Calculated properties

ordered Cd0.5Hg0.5Te (#160), +4.5% uniaxial strain along [0001], other dimensions held | DFT-PBE | strain energy: 12.95 meV per atom | tension-positive uniaxial stress: 2.414 GPa
ScTeCl, atomically thin sheet, +3.6% uniaxial strain in its plane, at right angles to a shortest lattice vector | DFT-PBEsol | strain energy: 0.711 meV per atom | uniaxial stress (tension positive): 0.178 N/m
alpha-WB (I41/amd), -4.5% uniaxial strain along [001], other dimensions held | PET-OMAD-S (machine-learned potential) | strain energy: 38.29 meV per atom | tension-positive uniaxial stress: -28.61 GPa
Hf5Nb3N8 (#10), -0.5% uniaxial strain along [100] | PET-OMAD-S (machine-learned potential) | strain energy: 0.271 meV per atom | tension-positive uniaxial stress: -1.569 GPa